Computed values

Ag12Al5Ga (P-62m) / DFT (PBEsol) / energy of formation -0.1 eV/atom
Bi2Sb4S4Te5 (Cm), 2D form, 1 layer / PET-MAD-S 1.6+D3(BJ) (machine-learned potential) / energy of formation -0.2 eV/atom
Sn2Te5 (C2/m) / WC (remark: doubtful: it includes the strain energy of another functional's geometry) / energy of formation -0.1 eV/atom